Formula & Space group & Case & Method & Remark & Result \\
\hline
HfPd9Sn2 & P4/mmm & Zn substituting for Sn, 1 in 4 & LDA & - & density of states within about 0.4 eV of the Fermi level 0.479 states/eV per atom \\
(110)-oriented Mg2ZnN2 surface & I4/mmm, tetragonal & 13.3 Å slab & rev-vdW-DF2 & doubtful: it includes the strain energy of another functional's geometry & surface energy 0.79 J/m² \\
Ca3Cd4 & Immm, orthorhombic & - & BEEF-vdW & - & formation energy -0.31 eV per atom \\
(100)-oriented ZrPd2Cu surface & Pmmn, orthorhombic & 4.6 Å slab & vdW-DF3-opt1 & - & work function 4.79 eV \\
B3N2As & P3m1 & neutral N vacancy (site 3 of 4), 48-atom cell & HSE06 & - & density of states within about 0.4 eV of the Fermi level 0.051 states/eV per atom \\
UNiB4 & I4/mmm, tetragonal & C at the B position (3-fold site), 1/32 substitution & PBEsol & - & density of states within about 0.4 eV of the Fermi level 0.950 states/eV per atom; spin polarisation near the Fermi level 26.62 %; net spin moment of the cell 7.775 μB; largest spin moment on one atom 0.847 μB \\
(010)-oriented Y3Ir surface & Pnma, orthorhombic & 9.2 Å slab & PBEsol & - & work function 2.88 eV \\
Cr3GaC & Cmcm & - & BEEF-vdW & - & net magnetic moment 0.00 μB per atom \\